Simulation summary

Formula	Space group	System	Functional	Remark	Result
AlH(CH3)2 adsorbed on Al-terminated γ-TiAl(110) precovered with 7.3 I per nm²	-	1.37 nm² of surface per periodic cell	rev-vdW-DF2	the layer has a lower arrangement that the search missed; the search may have missed a lower arrangement of the layer; may include a further rebuilding of the surface; a rough estimate, and no saddle; the path's top lies elsewhere	E_barrier for adlayer penetration, from the gas phase 0.40 eV
a-SnO2	-	reaction Sn-O + HBr → Sn-Br + H-O of one molecule with one Sn-O bond, attack on Sn bonded to 6 O, cleaving one 1.98 Å bond to O that bridges 2 Sn at 125°, site chosen for low product energy	r2SCAN+rVV10	a learned potential made the glass	theoretical E_g(Γ) before the molecule arrives 1.05 eV
adsorbed SiH2CH3 on Si-terminated TaSi2(10-12) carrying 6.5 pre-adsorbed I per nm²	-	1.53 nm² of surface per periodic cell	optB88-vdW//rev-vdW-DF2	the same calculation in rev-vdW-DF2 missed its lab check on clean surfaces; an adsorbed state may be short-lived; the search may have missed a lower arrangement of the layer	formation energy taking CH4(g), SiH4(g) and H2(g) as reference states 0.73 eV; shift in adsorption energy vs. the clean surface (positive if weaker) 1.35 eV
amorphous In-Ga-Zn oxide (In:Ga:Zn = 1:1:2)	-	O atom (bonded to 1 Ga and 2 Zn; to 1 In, 1 Ga and 1 Zn without the defect; 2.45 Å from the defect) at an O vacancy (charge 0; the missing O was bonded to 1 In and 2 Zn; nearest metals Zn at 1.9 Å, Zn at 2.0 Å, Ga at 2.7 Å, In at 2.7 Å and Zn at 3.5 Å)	HSE06 on r2SCAN geometries	such values missed their lab check; a learned potential made the glass	¹⁷O quadrupolar coupling constant C_Q 5.77 MHz
the gas-phase protolysis TiBr4 + CH3CH2OH → Ti(CH3CH2O)Br3 + HBr	-	-	PBE0-D3(BJ)//ωB97X-D3(BJ)	the same calculation in ωB97M-V missed its lab check on transition metals' reaction enthalpies	molar reaction enthalpy Δ_rH at T = 298 K -19.9 kJ mol⁻¹
CO on Al/Co-terminated CoAl(110) in the presence of preadsorbed Al(CH3) (6.6 × 10¹⁴ cm⁻²)	-	0.91 nm² of surface per periodic cell	RPBE//rev-vdW-DF2	the same calculation in rev-vdW-DF2 missed its lab check on clean surfaces	ΔE_ads (negative for stable adsorption) -0.99 eV; shift in adsorption energy vs. the clean surface (positive if weaker) 0.91 eV
dissociation of adsorbed CH3CHCH2 into CH2CHCH2* and H* on Al-terminated NiAl(100)	-	-	harmonic transition-state theory on rev-vdW-DF2	this method missed its lab check on barriers	200 °C forward rate constant, log10(k/s⁻¹) 4.1; 300 °C forward rate constant, log10(k/s⁻¹) 5.6; 400 °C forward rate constant, log10(k/s⁻¹) 6.7; log10 of the reverse rate constant in s⁻¹ at 300 °C, per site at unit coverages 2.2; log10 of the reaction probability per gas-surface collision at 300 °C 0.0
amorphous mixed oxide of indium, gallium and zinc in the atomic proportions 2:3:1	-	O atom (bonded to 1 In, 2 Ga and 1 Zn; to 1 In, 1 Ga and 2 Zn without the defect; 2.77 Å from the defect) at interstitial H (charge -1; as a hydroxyl; nearest metals Zn at 2.3 Å, Zn at 2.4 Å, In at 2.6 Å, Ga at 2.6 Å and Ga at 2.7 Å)	HSE06 on r2SCAN geometries	such values missed their lab check; a learned potential made the glass; metals trap two of the electrons, and in HSE06 such forms are almost never as stable as charge +1; includes a lasting rearrangement of the glass	¹⁷O quadrupolar coupling constant C_Q 2.25 MHz
near-interfacial O_i defect in the SiO2-on-4H-SiC(11-20) structure	-	depth of 1.0 Å in amorphous SiO2 from interface 2, 2 Si neighbor(s) in charge state +2, 2 Si neighbor(s) in charge state -2	TASK	one site in one model; its rebonding leaves an atom further out short of a bond; the same calculation in HSE06 missed its lab check	E(0/-2) − E_V in terms of the 4H-SiC valence band edge 2.04 eV
amorphous InGaZnO4 (cooled at 270 K/ps)	-	Ga atom (neighbours O at 1.89, 1.89 and 1.94 Å; nearest metal In at 2.99 Å; 1.88 Å from the defect) with the most spin in its sphere at an O vacancy holding one H (charge 0; as H on metal; the missing O was bonded to 2 In and 1 Ga; nearest metals Ga at 1.9 Å, In at 2.3 Å, Zn at 2.7 Å, In at 2.7 Å and In at 3.6 Å)	DFT-r2SCAN	not checked against measurements; a learned potential made the glass; it may ionize in a larger cell; this method's Ga and In couplings were 30 to 70% too small in two measured radicals; the isotropic part lacks core polarization; this form is never the stable one in HSE06	isotropic hyperfine parameter for ⁶⁹Ga 4092 MHz; ⁶⁹Ga principal HFCC (smallest in magnitude) 4013 MHz; ⁶⁹Ga hyperfine coupling A_yy (intermediate-magnitude principal value) 4015 MHz; ⁶⁹Ga hyperfine coupling A_zz (largest-magnitude principal value) 4249 MHz
amorphous In-Ga oxide (In:Ga = 3:1)	-	O atom (of those within 4 Å) whose 1s level changes most at an O vacancy (charge +2)	r2SCAN with half a core hole	such values missed their lab check; a learned potential made the glass; some sites aren't minima in HSE06; some sites include a lasting rearrangement of the glass	mean O K-edge NEXAFS onset of the 6 sites having 3 In as bonded neighbours (threshold of 0.25 Mb, spectra broadened by 1 eV and calibrated to the experimental peak of ZnO) 530.89 eV; ⟨E_onset⟩ of O K-edge XAS over the 6 sites bound to 3 In and 1 Ga (σ = 0.25 Mb, 1 eV smearing, energy scale set by the measured ZnO peak) 531.73 eV; mean O K-edge NEXAFS onset of the 8 sites having 4 In as bonded neighbours (threshold of 0.25 Mb, spectra broadened by 1 eV and calibrated to the experimental peak of ZnO) 531.26 eV; O K-edge NEXAFS centroid position (528 to 548 eV, broadened by 1 eV, energy axis calibrated on the experimental ZnO peak, mean of 35 absorbing sites) 538.47 eV; O K-edge absorption centroid (528–548 eV, 1 eV broadening, calibrated to the measured ZnO peak, minimum over 35 sites) 537.73 eV; max E_centroid across 35 sites for O K-edge XAS (528–548 eV, 1 eV broadening, calibrated on the measured ZnO peak) 539.25 eV
NbN (niobium mononitride)	P-6m2, hexagonal	K diffusion via vacancies, substitutional on the Nb site, paired with a Nb vacancy, chemical potentials limited by the elemental phases or spontaneous vacancy formation, competing compounds neglected	PBEsol on r2SCAN geometries	the same calculation in r2SCAN missed its lab check; a structure wasn't relaxed in its final electronic state; diffusion in real samples may be far faster	activation energy for diffusion including vacancy formation in the niobium-rich limit 6.05 eV; activation energy for diffusion including vacancy formation in the nitrogen-rich limit 3.39 eV
splitting of surface-bound SiHI3 into surface-bound SiHI2 and one iodine adatom on the molybdenum/silicon-terminated (110) face of tetragonal MoSi2	-	-	harmonic transition-state theory on r2SCAN+rVV10//rev-vdW-DF2	the same calculation in rev-vdW-DF2 missed its lab check on barriers; it probably has a faster way to split; further bonds break past the saddle	200 °C forward rate constant, log10(k/s⁻¹) 9.4; 300 °C forward rate constant, log10(k/s⁻¹) 9.9; 400 °C forward rate constant, log10(k/s⁻¹) 10.3; log10 of the reverse rate constant in s⁻¹ at 300 °C, per site at unit coverages 4.1; log10 of the reaction probability per gas-surface collision at 300 °C 0.0
Al(CH3)2Cl on the Al/Ir-terminated (110) surface of IrAl at an initial Cl coverage of 7.8 atoms nm⁻²	-	1.02 nm² of surface per periodic cell	rev-vdW-DF2	the surface itself rearranges; the layer rearranges into a higher form than its reference, and a lower one may exist; an adsorbed state may be short-lived; it may split as it lands	nearest surface Ir distance from adsorbate Al 2.76 angstrom; nearest-neighbor distance from adsorbate Al to surface Al 3.16 angstrom; nearest surface Al distance from adsorbate Cl 2.31 angstrom; d_Al–C of the adsorbed species 1.99 angstrom; d_Al–Cl of the adsorbed species 2.37 angstrom
gaseous MoHF4	-	name: tetrafluorohydridomolybdenum	binary-encounter-Bethe (BEB) theory on G0W0 levels//ωB97X-D3(BJ)	not checked against measurements	⟨σ_ion v⟩ for Maxwellian electrons at kT_e = 2 eV 5.2e-17 m³/s; ⟨σ_ion v⟩ for Maxwellian electrons at kT_e = 3 eV 6.3e-16 m³/s; ⟨σ_ion v⟩ for Maxwellian electrons at kT_e = 5 eV 6e-15 m³/s; ⟨σ_ion v⟩ for Maxwellian electrons at kT_e = 10 eV 4.3e-14 m³/s
non-polar orthorhombic HfO2 (space group Pbcn) co-doped with 12.5 cat.% Y and 6.25 cat.% W	-	fully relaxed, single Hf26Y4W2O64 SQS	DFT-r2SCAN	not checked against measurements	ΔE vs. Pca2_1 14.4 meV per formula unit
Sc/F co-substituted polar orthorhombic Hf0.5Zr0.5O2, Sc at 3.12% of the cation sublattice and F at 1.56% of the anion sublattice	-	cell and ions relaxed to zero stress, single Zr16Hf15ScO63F SQS cell, single-domain state, 1 along the long axis, 3 along P measured from the fluorite phase	DFT-HSE06	not checked against measurements	second-order elastic constant C11 365 GPa; second-order elastic constant C22 409 GPa; second-order elastic constant C33 403 GPa; second-order elastic constant C23 131 GPa; second-order elastic constant C13 103 GPa; second-order elastic constant C12 139 GPa
*CH2CNH → *CHCNH + *H over Pt(111)	-	-	r2SCAN+rVV10//rev-vdW-DF2	not checked against measurements	Δ_rE for separately adsorbed species 0.07 eV
α-cristobalite SiO2(101) with 4.9 single silanols per nm²	-	band of the Si-O stretch of OH bonded to Hf and Si (one mode per cell) at the reacting site after the step Hf-O-H* + Ti(OMe)4 → Hf-O-Ti(OMe)3* + MeOH (earlier: HfCl4 binds at O-H and loses Cl as HCl, then H2O replaces the grafted group's Cl with OH, releasing HCl (three times)), 1.6 nm² cell	rev-vdW-DF2	the product may have lower forms	bond length averaged over the stretching bonds 1.680 angstrom
Bi3SbTe6	R-3m, rhombohedral	interstitial Si (Si_i), atomically ordered alloy	DFT-HSE06	-	d_min(Si–Te), q = +4 2.49 angstrom; d_min(Si–Te), q = +2 2.85 angstrom
4H-carborundum	-	complex of Sc on the Si site and vanadium on the Si site, 4H polytype, charge 0, on the Si site with 4 C at 1.88 to 1.89 Å and the Si site with 4 C at 1.89 to 1.90 Å, atom: C with 1 V at 1.83 Å, 2 Si at 1.87 Å and 1 Sc at 2.15 Å, 1.8 Å from the defect	r2SCAN ΔSCF	such values missed their lab check	C 1s binding energy shift with respect to the corresponding site in the pristine bulk -0.45 eV; ΔE_B(C 1s) relative to the perfect-crystal C site average -0.47 eV; initial-state term of ΔE_B(C 1s) (defective minus perfect crystal, same site) -0.04 eV; final-state term of the C 1s CLS (referenced to the equivalent site in the defect-free bulk) -0.41 eV
reaction acac* → CH3C(CH)O* + CH3CO* on Ir(100)	-	acac: acetylacetonate	rev-vdW-DF2	this method missed its lab check	barrier height from the adsorbed reactant to the transition state 0.41 eV
SiH2I2 + SiH2Cl2 → SiHCl2SiHI2 + H2 (silylation, gas phase)	-	-	ωB97X-D3(BJ)	-	298 K reaction entropy at 1 bar -41.8 J/(mol K); zero-point vibrational energy contribution to the heat of reaction -14.6 kJ mol⁻¹
CH2CN adsorbed on Hf/N-terminated HfN(100)	-	-	rev-vdW-DF2	this method missed its lab check	formation energy taking CH4(g), NH3(g) and H2(g) as reference states 1.68 eV